Formula	Symmetry	Case	Functional	Remark	Result
monoclinic GdNbO4	-	-	PBEsol+U	-	largest atomic spin magnetic moment 6.847 μ_B
Zr2VS4Te2	Cm	+1.5% shear deformation between [010] and [001]	HSE06+D3(BJ)	-	largest atomic spin magnetic moment 1.808 μ_B
Ba2LaCoO6 (barium lanthanum cobalt oxide)	Fm-3m	(001) plane strained biaxially by +2%	HSE06	-	largest atomic spin magnetic moment 2.012 μ_B
SrCoInO6 (strontium cobalt indium oxide)	P-31c	-	HSE06	-	largest atomic spin magnetic moment 0.901 μ_B
Ca3FeN3	Cmcm	-	r2SCAN	-	largest atomic spin magnetic moment 2.288 μ_B
weberite-type Gd3NbO7	C222_1	under an applied pressure of 15 GPa	PBEsol	-	largest atomic spin magnetic moment 6.769 μ_B
Ca2RuBiO6 (calcium ruthenium bismuth oxide)	Fm-3m	-	HSE06	-	largest atomic spin magnetic moment 2.237 μ_B
CrAs2	Pnnm	-	PBEsol	not the ground state	largest atomic spin magnetic moment 1.937 μ_B
KFeSe3 (potassium iron selenide)	R-3m	-	PBEsol	-	largest atomic spin magnetic moment 0.234 μ_B
VCuTe2 (vanadium copper telluride)	P2_1/m	spiral magnetic structure, 90° turn angle	LDA	-	largest atomic spin magnetic moment 1.326 μ_B; energy with respect to the calculation started from parallel spins 3.112 meV per V atom
CsCrP2S7	C2	-	r2SCAN+rVV10	-	largest atomic spin magnetic moment 2.968 μ_B
K2BaMnV2O8	P-3m1	(11-20) plane strained biaxially by -1%	r2SCAN	-	largest atomic spin magnetic moment 4.444 μ_B; strain-induced change in total energy 1.621 meV per atom; average in-plane stress (tensile positive) -1.579 GPa
Ca2MnS3	P-3m1	-	r2SCAN+SOC	not the ground state	largest atomic spin magnetic moment 4.445 μ_B; largest magnitude of the atomic orbital moment μL 0.001 μ_B
CmS2	P2_1/m	-	PBEsol+D4	-	largest atomic spin magnetic moment 6.498 μ_B
Cu2GaFeO4 (copper gallium iron oxide)	P-6m2	+0.75% shear deformation between [1-100] and [0001]	r2SCAN	-	largest atomic spin magnetic moment 4.030 μ_B; strain-induced change in total energy 0.061 meV per atom; τ 0.202 GPa
LiMgFeO3	Imm2	-1.5% uniaxial strain along [001]	HSE06	-	largest atomic spin magnetic moment 4.162 μ_B
V2Sn2S7Se	P3m1	constrained to the Nb2Sn2S7Se lattice	r2SCAN	-	largest atomic spin magnetic moment 1.307 μ_B
Ba2SrRuS6 (barium strontium ruthenium sulfide)	I4/m	under an applied pressure of 1.5 GPa	PBEsol	-	largest atomic spin magnetic moment 0.044 μ_B
Cs2MnF6 (cesium manganese fluoride)	P-3m1	(0001) plane strained biaxially by +2%	mBEEF	-	largest atomic spin magnetic moment 2.780 μ_B; strain-induced change in total energy 3.025 meV per atom; average in-plane stress (tensile positive) 1.311 GPa
HfVSe3Te	Pm	moments aligned ferromagnetically	HSE06+D3(BJ)	-	largest atomic spin magnetic moment 1.767 μ_B
BaCoC2O6	R-3m	spins alternating (10-10) planes	r2SCAN	-	largest atomic spin magnetic moment 2.656 μ_B; energy relative to the ferromagnetically initialized state -380.1 meV per Co atom
MgV2S4 (magnesium vanadium sulfide)	Fd-3m	↑↑↓↓ spin order	LDA	-	largest atomic spin magnetic moment 1.455 μ_B; energy with respect to the calculation started from parallel spins 4.324 meV per V atom
NaCuMnSe2	Cm	-1.6% biaxial strain in the (001) plane	PBEsol	-	largest atomic spin magnetic moment 3.777 μ_B; strain-induced change in total energy 3.302 meV per atom; average in-plane stress (tensile positive) -1.627 GPa
CaCrCoC2 (calcium chromium cobalt carbide)	I-4m2	spiral magnetic structure, 120° turn angle	LDA	doubtful: the run may have ended in a false, metastable or unconverged electronic or spin state	largest atomic spin magnetic moment 0.004 μ_B
K2NiCl5 (potassium nickel chloride)	I4mm	-	r2SCAN+SOC	-	largest atomic spin magnetic moment 0.842 μ_B; largest magnitude of the atomic orbital moment μL 0.020 μ_B
RbCr5S8 (rubidium chromium sulfide)	C2/m	(001) plane strained biaxially by +1.5%	HSE06	-	largest atomic spin magnetic moment 3.097 μ_B
Zr3VO	Cmcm	spins ferromagnetic	HSE06	-	largest atomic spin magnetic moment 2.275 μ_B
TiV2MoO6	R3	-	HSE06	doubtful	largest atomic spin magnetic moment 2.122 μ_B
Cr2Ga2Se5 (chromium gallium selenide)	P-3m1	-	HSEsol	-	largest atomic spin magnetic moment 3.788 μ_B
CaFeOTe	Cmcm	-	HSE06	-	largest atomic spin magnetic moment 3.548 μ_B
Na3MnO4	I-42m	-	PBEsol+SOC	-	largest atomic spin magnetic moment 1.597 μ_B; largest magnitude of the atomic orbital moment μL 0.030 μ_B
Ba2MnSe4 (barium manganese selenide)	Fmmm	ε_[100] = -1%, uniaxial	PBEsol	not the ground state	largest atomic spin magnetic moment 2.938 μ_B; strain-induced change in total energy 0.386 meV per atom; stress along the uniaxial loading direction (positive for tension) -0.607 GPa